Simulation summary

Task: estimate the EAM (force field) result for trigonal TiCuAl4 (space group P3m1).
Answer: lowest zone-center optical phonon frequency (negative if imaginary) 57.35 cm-1